{"compound": "Nb2MoReS8", "space_group": "No. 25", "system": "uniaxial strain ε = -0.8% along [100]", "method": "PBE+D3(BJ)", "distance from niobium to the furthest atom in its first coordination sphere [Å]": 2.449, "average strain perpendicular to the loading direction [%]": 0.136}
{"compound": "ordered GeS0.5Te0.5", "space_group": "No. 8", "system": "biaxially strained by -1.5% in the (100) plane", "method": "PBE0@PBE", "theoretical E_g (direct) [eV]": 1.188}
{"compound": "CaMgZn4As4", "space_group": "No. 10", "method": "PET-OMAD-S (machine-learned potential)", "remark": "without LO-TO splitting", "highest Γ-point phonon frequency [cm^-1]": 237}
{"compound": "MgZn6O7", "space_group": "No. 12", "system": "uniaxial strain ε = +2.4% along [010]", "method": "r2SCAN", "theoretical band gap E_g [eV]": 1.9}